DFT results

Q: What does r²SCAN+rVV10 give for monoclinic BiSnGeO5 in No. 15?
A: The average volume per atom is 14.3 Å3/atom.

Q: What does r²SCAN give for monoclinic Sr2Cu2IrO5 in No. 12?
A: The ρ is 7.39 g/cm^3, the energy above the convex hull of competing phases is 88 meV/atom, the cohesive energy is 4.89 eV atom⁻¹ and the total DOS at the Fermi energy is 0.31 per eV per atom.

Task: estimate the r²SCAN result for the orthorhombic MgNiAs(100) surface in No. 62 (nonmagnetic calculation).
Answer: surface formation energy 0.97 J m⁻²

Task: estimate the r²SCAN+rVV10 result for TiTa2O7 in C2/c (no spin).
Answer: ρ 7.66 g/cm^3 and cohesive energy 7.34 eV atom⁻¹